DFT results

[r2SCAN+rVV10] monoclinic NpO₈I₂ (space group P2₁/c, no. 14): energy of formation = -1.30 eV per atom
[r2SCAN+U] CuCr2PuO8 (space group Cmmm): energy of formation = -1.96 eV per atom
[r2SCAN+rVV10] triclinic Pa₂CuLiSe₆ (space group P1, no. 1): energy of formation = -1.22 eV per atom
[r²SCAN] La6RuRh2Pt (space group R3): energy of formation = -0.66 eV per atom
[r²SCAN] cubic InPtNiMn (space group F4̄3m, no. 216): energy of formation = -0.40 eV per atom
[r²SCAN] La2Ni4AgSi3 (space group P-4m2): energy of formation = -0.59 eV per atom
[r²SCAN] VFe6Pd12 (space group R-3): energy of formation = -0.15 eV per atom
[r²SCAN] monoclinic Cu₂CoLa₄ (space group C2/m, no. 12): energy of formation = -0.03 eV per atom
[r2SCAN+rVV10] Y4RuCl4 (space group C2/c): energy of formation = -1.78 eV per atom
[r²SCAN] cubic RuMnTaSi (space group F4̄3m, no. 216): energy of formation = -0.48 eV per atom
[r²SCAN] tetragonal AuAg₂F (space group P4/mmm, no. 123): energy of formation = -0.64 eV per atom
[r2SCAN+rVV10] triclinic ScSe₂Br₂ (space group P1̄, no. 2): energy of formation = -1.28 eV per atom
[r²SCAN] monoclinic Zn₃Pd₂Sc₂ (space group C2/m, no. 12): energy of formation = -0.64 eV per atom
[r²SCAN] tetragonal Pd₂Mg₄Ca (space group P4₂/mnm, no. 136): energy of formation = -0.47 eV per atom
[r²SCAN] cubic BaGeF₆ (space group Fm3̄m, no. 225): energy of formation = -3.29 eV per atom
[r²SCAN] monoclinic W₄Sr₅Ba₇N₁₆ (space group P2₁, no. 4): energy of formation = -1.18 eV per atom